First-principles data

r2SCAN predicts that the (11-21) surface of ZrPtAl [P-62m] (ending in 2 Pt over 2 Zr) has a vacuum work function of 4.14 eV.
r2SCAN predicts that Sc6NiTe2(10-10) [P-62m, #189] (top layer Sc, then Te) has a vacuum work function of 3.36 eV.